Simulation summary

Task: estimate the r²SCAN result for Ag2InGeS4 (No. 82).
Answer: light transmittance τv of a 10 nm layer 65 %, energy width ΔE of the hyperbolic window 0.09 eV and mean ε2 over 800–2500 nm (interband only, no Drude term) 1.0

Task: estimate the r²SCAN result for CaHf3N4 (No. 194).
Answer: light transmittance τv of a 10 nm layer 78 %, energy width ΔE of the hyperbolic window 0.22 eV and mean ε2 over 800–2500 nm (interband only, no Drude term) 14